Simulation summary

Crystal & Space group & Functional & Remark & Result \\
\hline
NbRhGe & F$\bar{4}$3m & r²SCAN + spin-orbit coupling & The undoped crystal's own electrons and holes change the coefficient by 10 μV/K or more up to 10¹⁹ per cm³ at 900 K, and the second set's often at heavier doping and lower temperature too. Those values hang on the gap, and on giving electrons and holes the same relaxation time. HSE06 gives these bands a gap of 1.33 eV & undoped carriers of each sign (600 K) 1.7e+16 per cm³; undoped carriers of each sign (900 K) 7.2e+17 per cm³ \\
NaBaP & P-62m & r²SCAN and r²SCAN+rVV10 & signs depend on the cell's orientation & Pockels coefficient (r11) -6.08 pm/V \\